DFT results

compound, space group, case, theory, remark, result
Ge2SbTe3, P21/m, -, r2SCAN+rVV10, -, electronic DOS in a window of about ±0.4 eV centered on the Fermi energy 0.246 states/eV per atom
Pd12Ag3Cu, P4/mmm, "neutral Pd monovacancy (V_Pd) (site 3 of 5), 32-atom cell, μ_i = μ_i(pure element)", r2SCAN+SOC, doubtful: it includes the strain energy of another functional's geometry, E_form 1.18 eV
cadmium germanium nitride, I-42d, -, DFT-r2SCAN, -, V/N 13.0 Å³/atom
BaSrMgAs2 (100) surface, Cmc21, 9.0 Å thick layer, DFT-PBEsol, -, electron affinity (EA) 2.87 eV
ZrAu2 (100) surface, I4/mmm, 7.1 Å thick layer, HISS, -, electron work function 4.08 eV
LaFeSn3, I4mm, "(100) surface, 4.7 Å film", DFT-r2SCAN, -, magnetic moment per atom 0.58 μB per atom
CuI2O6, P21/m, -, r2SCAN+rVV10, -, calculated largest energy gap near the Fermi level 1.313 eV; calculated HOMO-LUMO gap 1.084 eV
PtTa2S4Se2, -, "substitutional P impurity at the Se site (P_Se) in a sheet, 1 of 10 replaced", DFT (LDA), -, electronic DOS in a window of about ±0.4 eV centered on the Fermi energy 0.154 states/eV per atom
Ba2Au3InGa4, P-4m2, "neutral Ba monovacancy (V_Ba), 30-atom cell, μ_i = μ_i(pure element)", DFT-PBEsol, -, E_form 3.43 eV
TiNiCuAl, -, "(110)-cut slab, t ≈ 8 Å, outermost Al atoms replaced with Ir", HSEsol, -, electronic DOS in a window of about ±0.2 eV centered on the Fermi energy 0.532 states/eV per atom
Rh3CoGa4 (110) surface, P4/mmm, 8.4 Å thick layer, DFT-r2SCAN, -, magnetic moment per atom 0.09 μB per atom
SrPtZn, Pnma, "(010) surface, 8.9 Å film", DFT (LDA), doubtful: it includes the strain energy of another functional's geometry, surface formation energy 1.05 J m⁻²
BaPt4Al4 (101) surface, I4/m, 8.2 Å thick layer, optB86b-vdW, doubtful: it includes the strain energy of another functional's geometry, surface formation energy 1.53 J m⁻²
Ba3SrSi8, P-3m1, -, DFT-PBEsol, -, "elastic stiffness coefficient c33 73.21 GPa; elastic stiffness coefficient c44 52.24 GPa; energy of mixing ΔE_mix (reference states: BaSi2 and SrSi2, both in space group P-3m1) 2.571 meV/atom; VRH Poisson's ratio 0.215; longitudinal sound speed in the polycrystalline material 5.125 km s⁻¹; shear sound speed (polycrystalline) 3.087 km s⁻¹"
Pb7S5SeTe, Imm2, "neutral S vacancy (site 2 of 5), 28-atom cell, from the pure elements", DFT-HSE06, doubtful: it includes the strain energy of another functional's geometry, E_form 2.33 eV
MgPtPd4 (100) surface, Cmmm, 5.9 Å thick layer, DFT-HSE06, -, electronic DOS in a window of about ±0.2 eV centered on the Fermi energy 0.572 states/eV per atom
Zr4N3 (100) surface, I4/mmm, 6.8 Å thick layer, DFT (LDA), -, electron work function 2.57 eV
SrMgZn2Si2 (11-20) surface, P-3m1, 4.2 Å thick layer, DFT-r2SCAN, -, electron affinity (EA) 3.67 eV
V2Ru3Zn, P4/mmm, "Cu substituting for Ru (next to 6 Ru and 8 V), 1 in 12", DFT-HSE06, -, substitutional energy 0.97 eV
rhodium(III) oxide(II), -, "(100) facet, 7.2 Å thick layer", DFT-PBEsol, -, ionization energy 4.69 eV
Pd4AgSn, C2/m, -, PET-OMAD-S (machine-learned potential), -, formation energy -0.32 eV atom⁻¹
Co4B6O13, I-43m, "neutral Cu interstitial (Cu_i), 46-atom cell, μ_i = μ_i(pure element)", DFT (LDA), not the ground state; doubtful: it includes the strain energy of another functional's geometry, E_form 1.34 eV
SrAu3Sn3, Pmmn, "neutral Au monovacancy (V_Au) (6-fold site), simulation box of 28 atoms", DFT-HSE06, -, electronic DOS in a window of about ±0.4 eV centered on the Fermi energy 0.293 states/eV per atom
Hf2ZrTaSi2 (110) surface, Fmm2, 8.9 Å thick layer, r2SCAN+SOC, -, calculated E_g 0.00 eV
TlHfS2F, P21/m, "neutral Hf vacancy, 30-atom cell, from the pure elements", r2SCAN+SOC, doubtful: it includes the strain energy of another functional's geometry, E_form 9.59 eV
rocksalt lead sulfide, -, "erbium substitutional on lead, 1 out of 16", DFT-r2SCAN, -, substitutional energy -3.14 eV
MAX-phase Hf2AlC, -, -, DFT-HSE06, -, electronic DOS in a window of about ±0.2 eV centered on the Fermi energy 0.238 states/eV per atom
MgTi2Pt2CuZn2, P-4m2, "neutral Pt vacancy (8-fold site), 32-atom cell, from the pure elements", DFT-HSE06, doubtful: it includes the strain energy of another functional's geometry, E_form 3.96 eV
Fe5PtPd3Ni (110) surface, P4mm, 5.6 Å thick layer, DFT-r2SCAN, -, magnetic moment per atom 1.84 μB per atom
platinum monoboride, -, "(11-20)-cut slab, t ≈ 9 Å, outermost Pt atoms replaced with Ag", DFT-PBEsol, -, average distance from each atom to its closest neighbor 1.980 Å; distance between the outermost atomic planes 8.201 Å; nearest-neighbor distance between a substituted site and the rest of the film 2.290 Å
Ga5As2Sb3, I-4m2, -, PET-MAD-S 1.6 (machine-learned potential), -, V/N 26.4 Å³/atom
AgBGeO4, I-4, -, DD-r2SCANH, -, calculated largest energy gap near the Fermi level 4.815 eV; calculated HOMO-LUMO gap 4.815 eV